DFT results

PBEsol ΔSCF on r²SCAN+rVV10 geometries run on bare Ru(0001) slab, surface Ru atom (bonded to 9 Ru, and to S of the adsorbate; level with the adsorbate-free surface's top heavy atom; one of 2 alike) beside reacted BuSH (split into C4H9S (on Ru) and H (on Ru)), at a coverage of 0.99/nm² (remark: its lab check passed, but had no case like this; other products may be lower) finished: Ru 3d5/2 core-level binding energy (CLBE, Fermi-level reference, aligned to one measured peak) = 279.73 eV, Ru 3d5/2 chemical shift referenced to the substrate's own Ru 3d5/2 line = -0.26 eV